First-principles data

Within rev-vdW-DF2, a substitutional gallium impurity at the aluminum site (site 2 of 5) in Ti₂NbAl₉ (C2/m) (substitution level 1/27) is found to have a D(E) averaged from about 0.4 eV below to about 0.4 eV above E_F of 0.357 states/eV per atom. The (100) surface of WCo3 (I4/mmm) (8.9 Å film) was studied in DFT (PBEsol), where its electron work function equals 4.91 eV. A substitutional platinum impurity at the iridium site (site 1 of 3) in La₂Ir₄RhGe₃ (C222) (substitution level 1/12) was studied in HSEsol, where its D(E) averaged from about 0.4 eV below to about 0.4 eV above E_F equals 0.430 states/eV per atom. Within HSE03, a neutral platinum vacancy in Pt₃Pd₅ (R3̄m) (32-atom host supercell) is found to have a D(E) averaged from about 0.4 eV below to about 0.4 eV above E_F of 1.256 states/eV per atom. Within r²SCAN+rVV10, a substitutional tin impurity at the bismuth site (site 1 of 2) in Bi₂InSb₃Te₉ (P3m1) (substitution level 1/6) is found to have an energy of substitution of 0.26 eV. Within DFT (PBEsol), a neutral tellurium-on-scandium antisite (site 2 of 2) in Sc₆As₅Te (C2/m) (36-atom host supercell) is found to have a D(E) averaged from about 0.4 eV below to about 0.4 eV above E_F of 0.282 states/eV per atom. Within MACE-MPA-0 (machine-learned potential), the (0001) surface plane of NbW₂ (P3̄m1) (film 11.0 angstroms in thickness) is found to have a surface energy of 3.08 J/m2. Within HISS, a (100) film of V3Ga2 (about 10 Å thick, with In for the outermost Ga) is found to have a D(E) averaged from about 0.2 eV below to about 0.2 eV above E_F of 0.501 states/eV per atom.